{"compound": "wet-etch step in which aqueous F⁻ breaks the Ge-O bond of the GeO₂ cluster model Ge(OH)₃-OGe(OH)₃", "system": "3 extra explicit H2O, [etchant] = 1 M, associative pathway", "method": "LC-ωPBE-D3(BJ)/SMD//B3LYP-D4", "remark": "this method missed its lab check", "Gibbs energy of the reactant complex relative to the separated reactants (25 °C) [kJ/mol]": 5.8, "Gibbs energy of the first transition state relative to the separated reactants (Ge-F forms, 25 °C) [kJ/mol]": 24.4, "Gibbs energy of the intermediate relative to the separated reactants (adduct, 25 °C) [kJ/mol]": 0.1, "Gibbs energy of the second transition state relative to the separated reactants (Ge-O breaks, 25 °C) [kJ/mol]": 62.1, "Gibbs energy of the product complex relative to the separated reactants (25 °C) [kJ/mol]": 8.9}